formula, system, functional, remark, log10 of the permeation rate per pore in s⁻¹ from the gas at 1 bar and 25 °C, log10 of the permeation rate per pore in s⁻¹ from the gas at 1 bar and 400 °C
one N2 molecule on free-standing monolayer h-BN with a ten-atom hole (two fused rings) whose 8 rim atoms each carry one H, "the relaxed defect's two sides differ, and one is called the upper", transition-state theory on HSE06-D3(BJ) on r2SCAN+rVV10 geometries, "not checked against measurements; rough, by a factor of ten or more; no tunnelling", 0.6, 4.0
single Ne atom on a pristine freestanding 1H-MoSe₂ monolayer, -, transition-state theory on HSE06-D3(BJ) on r2SCAN+rVV10 geometries, "not checked against measurements; rough, by a factor of ten or more; no tunnelling", -116.8, -48.4